Simulation summary

| compound | space group | case | theory | formation energy [eV] |
|---|---|---|---|---|
| MgPtPdAg | Pmmm, orthorhombic | neutral Mg-on-Pd antisite defect, 32-atom cell, from the pure elements | DFT-PBEsol | -0.6 |
| CoGa4Al | I4/mcm, tetragonal | neutral Al-on-Ga antisite defect, 24-atom cell, from the pure elements | DFT-PBEsol | -0.1 |